TPSS run on Sb2SSeI2 (Pmn2_1), neutral Li at an interstitial site (Li_i), 24-atom host supercell, chemical potentials taken from the elemental phases (remark: doubtful: it includes the strain energy of another functional's geometry) finished: defect formation enthalpy ΔHf = -0.66 eV
r²SCAN+D3(BJ) run on ScSbSeTe2 (R3m), sheet, 2 layers finished: cleaving energy = 0.40 J/m^2